HSE06 gives Al2 Ni3 Zn1 (No. 123) an average DOS within approximately ±0.2 eV of the Fermi level of 0.335 states/eV per atom.